DFT results

Q: What does PBEsol give for LuCu2 intermetallic (#227)?
A: The density of states within about 0.2 eV of the Fermi level is 0.734 states/eV per atom, the shear modulus (Hill average) is 33.00 GPa, the Young's modulus (Hill average) is 89.92 GPa, the elastic constant C11 is 160.9 GPa, the elastic constant C12 is 82.96 GPa and the elastic constant C44 is 29.52 GPa.

Task: estimate the MACE-MPA-0 (machine-learned potential) result for BaYNO (P4/mmm).
Answer: lowest optical phonon at the zone centre (negative if imaginary) -286.0 cm⁻¹